At the HSE06-D3(BJ)//r2SCAN+rVV10 with a ωB97M-V cluster correction level, the etch step (*N)SiF3 + CHF3(g) → *N(CHF2) + SiF4(g) (CHF3 breaking the last Si-N back bond; once the site has reacted with 2 HF) on β-Si3N4(0001) (NH2: 6.0 nm⁻², NH: 6.0 nm⁻²) (1.50 nm² cell) (remark: r2SCAN+rVV10 missed its lab check on barriers) shows an E_act (adsorbed reactants → TS) of 3.65 eV, a transition-state energy minus the sum of the isolated reactant energies of 3.33 eV, a reverse barrier height measured from the adsorbed product state of 4.01 eV and an overall energy barrier (largest increase from any state to a subsequent one, including desorption) of 3.65 eV.